crystal; case; theory; remark; result
theta-Al₂O₃; (Mg_{Al} + V_{O}) complex, charge 0, spin 1/2, on the O site with 3 Al at a mean 1.83 Å and the Al site with 6 O at a mean 1.93 Å, about C1 symmetry, nucleus: O with 3 Al at 1.80 to 1.95 Å and 1 Mg at 2.10 Å, 4.24 Å from the atom with the most spin; HSE06; this charge is never the stable one; net p-electron spin within the atom's projector augmented-wave sphere 0.010 electrons
V_N–H complex near the Si(001)/Si₃N₄ interface; in the amorphous Si₃N₄, 0.3 Å away from interface 1; HISS; "one site in one model; the defect moves or rebonds away from this site; includes a wider rearrangement of the stack; not checked against measurements"; energy released on binding a free H atom, with the defect in charge state +1 both before and after 1.38 eV
the reaction Co(tmeda)Cl2* → Co(tmeda)Cl* + Cl* on Si-terminated CoSi2(111) precovered with 8.1 Cl per nm²; 1.49 nm² cell, tmeda: tetramethylethylenediamine; optB88-vdW//rev-vdW-DF2; "the same calculation in rev-vdW-DF2 missed its lab check on clean surfaces' barriers; the barrier may be far too high, as the path may not begin at the reactant's lowest pose; the surface itself rearranges; only an estimate, as no saddle converged"; transition-state energy referenced to the vapour-phase reactant 0.83 eV
Co at the grain boundary of a Σ7 (321)[1̄11] symmetric tilt bicrystal of fcc Cu; solute in place of Cu, solute density per area 1.05 nm⁻²; r2SCAN + Landauer transport; "this method missed its lab check on pure metals' clean boundaries; the solute hardly binds there; the solute's site lies off the boundary plane; the functionals differ widely on the added resistance; what a magnetic solute adds depends strongly on the functional; may not be converged"; "additional specific resistance due to the solute 0.029 fΩ m²; RA 0.185 fΩ m²; mean electron reflection probability 17.5 %; Landauer–Büttiker conductance per unit area 0.9442 ×10¹⁵ S/m²"